DFT results

Formula	Theory	Remark	Thermoelectric power at 300 K [uV/K]
Zr$_{74}$Si$_{9}$B$_{17}$ metallic glass	DFT-r2SCAN	a learned potential made the glass; not converged	1.2